Q: What does r²SCAN give for Co2 O6 Pr1 Tm1 (space group R3, #146)?
A: The formation enthalpy is -2.53 eV per atom.

Q: What does r²SCAN+rVV10 give for O12 P2 Si1 Sn5 (space group P2_1, #4)?
A: The formation enthalpy is -2.03 eV per atom.

Task: estimate the rev-vdW-DF2 result for Sr2PtN (space group Cmcm).
Answer: formation enthalpy -0.60 eV per atom

Q: What does r²SCAN give for Al4 Ga2 P5 Si5 (space group P-4m2, #115)?
A: The formation enthalpy is -0.40 eV per atom.

In the lab, HgBr2 (orthorhombic, Cmc21) shows a formation enthalpy of -170.7 kJ/mol (298.15 K).
Task: estimate the HSE06+D3 result for mercury dibromide (HgBr2) (space group I-42d, #122).
Answer: formation enthalpy -0.52 eV per atom

Task: estimate the r²SCAN+rVV10 result for Cl2 I2 Mg1 Tl2 (space group I4/mmm, #139).
Answer: formation enthalpy -1.34 eV per atom

Task: estimate the r²SCAN+rVV10 result for As2 Cd2 Mg1 (space group P-3m1, #164).
Answer: formation enthalpy -0.34 eV per atom

Task: estimate the r²SCAN result for F6 K2 Na1 Sc1 (space group I4/m, #87).
Answer: formation enthalpy -3.58 eV per atom

Q: What does r²SCAN give for K1 O3 Rb1 Te1 (space group P-3, #147)?
A: The formation enthalpy is -1.63 eV per atom.

Task: estimate the r²SCAN result for Li1 Pb1 Y1 (space group F-43m, #216).
Answer: formation enthalpy -0.50 eV per atom

Task: estimate the r²SCAN+rVV10 result for B1 Cs3 N2 (space group P2_1/c, #14).
Answer: formation enthalpy -0.58 eV per atom

Task: estimate the r²SCAN result for B14 H2 Os9 Ru3 (space group P3m1, #156).
Answer: formation enthalpy -0.23 eV per atom

Task: estimate the r²SCAN+rVV10 result for Cs1 Rh2 Sb2 (space group I4/mmm, #139).
Answer: formation enthalpy -0.57 eV per atom

Q: What does r²SCAN+rVV10 give for thallium lead trichloride (TlPbCl3) (space group Cmcm, #63)?
A: The formation enthalpy is -1.34 eV per atom.

Task: estimate the r²SCAN result for B1 Mg1 Os1 (space group P6_222, #180) (spin-restricted).
Answer: formation enthalpy 0.26 eV per atom

Task: estimate the r²SCAN+rVV10 result for F6 Pb2 Sn1 (space group Pmc2_1, #26).
Answer: formation enthalpy -2.52 eV per atom